{"compound": "Hf3RhPd2Ga3", "space_group": "P-6", "method": "DFT (r2SCAN)", "reflectance (450 nm) [%]": 53, "reflectance (550 nm) [%]": 53, "reflectance (633 nm) [%]": 54, "reflectance (650 nm) [%]": 54}
{"compound": "Zr5GaSb3", "space_group": "P63/mcm", "method": "DFT (r2SCAN)", "colour CIELAB (L*)": 76, "colour CIELAB (a*)": 2, "colour CIELAB (b*)": 6, "colour CIELAB (C*)": 6}
{"compound": "GaGeIr2Mn2Ti2", "space_group": "P-4m2, No. 115", "system": "193Ir Mössbauer effect", "method": "DFT (r2SCAN)", "isomer shift against Ir metal (Ir) [mm/s]": 0.50}
{"compound": "Ti3Zn", "space_group": "Pm-3n, No. 223", "method": "DFT (r2SCAN)", "states at the Fermi level [per eV per atom]": 0.94}
{"compound": "CaLiSi2", "space_group": "Pnma, No. 62", "method": "DFT (r2SCAN)", "colour CIELAB (L*)": 66, "colour CIELAB (a*)": -4, "colour CIELAB (b*)": -2, "colour CIELAB (C*)": 4}
{"compound": "Ac2FeMnO6", "space_group": "Cmmm, No. 65", "method": "r2SCAN+U", "energy above hull [meV/atom]": 33, "density [g/cm³]": 8.71, "formation energy with spin-orbit coupling [eV/atom]": -2.896}
{"compound": "C14H12N4", "space_group": "P-1, No. 2", "method": "r2SCAN+rVV10", "distance to the next valence band [eV]": 0.00}
{"compound": "Pd2TeSe2", "space_group": "P21/m", "method": "DFT (r2SCAN)", "reflectance (450 nm) [%]": 50, "reflectance (550 nm) [%]": 56, "reflectance (633 nm) [%]": 59, "reflectance (650 nm) [%]": 59}
{"compound": "LaNiAu2", "space_group": "Cmcm", "method": "DFT (r2SCAN)", "states at the Fermi level [per eV per atom]": 0.51}
{"compound": "C10H12ClN3O3S", "space_group": "Cc", "method": "r2SCAN+rVV10", "distance to the next valence band [eV]": 0.06}
{"compound": "Sc5Co4Ga", "space_group": "P4/mmm", "method": "DFT (r2SCAN)", "elastic constant (C11) [GPa]": 184, "elastic constant (C12) [GPa]": 50.1, "elastic constant (C13) [GPa]": 56.3, "elastic constant (C33) [GPa]": 164, "elastic constant (C44) [GPa]": 63.8, "elastic constant (C66) [GPa]": 66.6}
{"compound": "AuIn3Ir2Y3", "space_group": "P-62m, No. 189", "method": "DFT (r2SCAN)", "states at the Fermi level per eV per atom of its element (Y 4d)": 0.83, "states at the Fermi level per eV per atom of its element (Ir 5d)": 0.56, "states at the Fermi level per eV per atom of its element (Au 5d)": 0.10, "states at the Fermi level per eV per atom of its element (In 5s)": 0.041, "states at the Fermi level per eV per atom of its element (In 5p)": 0.75}
{"compound": "La2MgNi3Sn4", "space_group": "P-4m2, No. 115", "method": "DFT (r2SCAN)", "colour CIELAB (L*)": 74, "colour CIELAB (a*)": -1, "colour CIELAB (b*)": 3, "colour CIELAB (C*)": 3}
{"compound": "Co4IrTi5", "space_group": "P4/mmm, No. 123", "method": "DFT (r2SCAN)", "log moment slope with log volume": 1.95, "hydrostatic bulk modulus [GPa]": 176}
{"compound": "AgNaO", "space_group": "I4/mmm, No. 139", "method": "DFT (r2SCAN)", "mean Bader basin volume (Na) [Å³]": 8.6, "mean Bader basin volume (Ag) [Å³]": 27.4, "mean Bader basin volume (O) [Å³]": 14.8}
{"compound": "AlGa3N4", "space_group": "Cm, No. 8", "method": "DFT (r2SCAN)", "elastic constant (C46) [GPa]": -7.3}